Computed values

Q: What does r2SCAN meta-GGA give for CaCu<sub>2</sub>P<sub>2</sub> (P4/nmm)?
A: The mean Bader charge (Ca) is 1.43 e, the mean Bader charge (Cu) is 0.13 e and the mean Bader charge (P) is -0.85 e.

Q: What does r2SCAN meta-GGA give for SrCa<sub>2</sub>Cu<sub>2</sub>Si<sub>2</sub> (R-3m)?
A: The mean Bader basin volume (Sr) is 19.7 Å³, the mean Bader basin volume (Ca) is 16.4 Å³, the mean Bader basin volume (Cu) is 22.2 Å³ and the mean Bader basin volume (Si) is 32.6 Å³.

Task: estimate the r2SCAN meta-GGA result for Fe2TiSn (P4/mmm).
Answer: net magnetic moment 1.1 μB/atom

Q: What does r2SCAN meta-GGA give for HfPdSb (Pnma)?
A: The states at the Fermi level is 0.33 per eV per atom.

Task: estimate the r2SCAN meta-GGA result for CoPd (Cmmm).
Answer: mean Bader basin volume (Co) 10.8 Å³ and mean Bader basin volume (Pd) 15.7 Å³

Task: estimate the r2SCAN meta-GGA result for Hf<sub>3</sub>NiCu<sub>2</sub>Al<sub>3</sub> (P-62m).
Answer: elastic constant (C11) 243 GPa, elastic constant (C12) 86.7 GPa, elastic constant (C13) 115 GPa, elastic constant (C33) 209 GPa and elastic constant (C44) 122 GPa

Task: estimate the r2SCAN meta-GGA result for NiCu<sub>3</sub> (P4/mmm).
Answer: colour CIELAB (L*) 84, colour CIELAB (a*) 1, colour CIELAB (b*) 5 and colour CIELAB (C*) 5

Q: What does r²SCAN shifted to the HSE06 gap give for Ca<sub>2</sub>MnAs<sub>2</sub> (Ibam)?
A: The refractive index at 589 nm (along a) is 3.64, the refractive index at 589 nm (along b) is 3.43 and the refractive index at 589 nm (along c) is 3.74.